DFT results

Compound & Space group & Case & experimental value & Functional & Result \\
\hline
PbCu2SiSe4 & P3121 & - & - & r²SCANh, of the electrons alone, at long wavelengths & refr. index 2.899; optical birefringence 0.108 \\
ZnGa$_2$SnN$_4$ & I$\bar{4}$2m & - & - & r2SCAN & magnetic moment per atom 0.00 Bohr magnetons per atom \\
Cs$_{14}$Rb$_4$O$_7$ & P$\bar{3}$ & - & - & r2SCAN & atomic volume 51.0 Å³ per atom \\
Pd3TeO6 & R-3 & - & - & r2SCAN & modulus of rigidity 85 GPa; Young's modulus (Y) 219 GPa \\
PtP$_2$(10$\bar{1}$7) slab & R$\bar{3}$m & - & - & r²SCAN+D4 & electron work function 5.44 eV \\
TlGa5Te8 & I-4m2 & - & - & r²SCAN+rVV10 & magnetic moment per atom 0.00 Bohr magnetons per atom \\
In$_4$Sb$_3$P & Pmm2 & - & - & r²SCAN+rVV10 & density ρ 5.52 g/cm3; formation energy ΔE$_{cp}$ relative to the most competing phases 25 meV per atom; crystal binding energy relative to isolated atoms 3.03 eV/atom; DOS at the Fermi level 0.00 per eV per atom \\
SmMoO3 & R-3 & - & - & r²SCAN+U & modulus of rigidity 47 GPa; Young's modulus (Y) 129 GPa \\
La4Al4Ge6Si12O13 & Immm & - & - & Meep, on r²SCAN with the gap of HSE06 & ER of the wire-grid polarizer (WGP) at 365 nm 21.1 dB; WGP transmittance at 365 nm 66 % \\
BeZnC & F$\bar{4}$3m & - & - & r2SCAN & E$_{form}$ 0.40 eV/atom \\
cotunnite-type ZrO2 & Pnma & (011) surface & ZrO2 (monoclinic, P21/c): mean surface energy = 1.9 J/m² (surface enthalpy, derived from experimental data) & r2SCAN & surface energy σ 1.34 J/m^2 \\
Ir$_4$Pt & R$\bar{3}$m & - & - & r2SCAN & 58.4 nm reflectivity calculated with time-dependent DFT 31.1 %; 30.4 nm reflectivity calculated with time-dependent DFT 3.28 %; 1/α at 58.4 nm (TDDFT) 3.4 nm; 1/α at 30.4 nm (TDDFT) 12.3 nm \\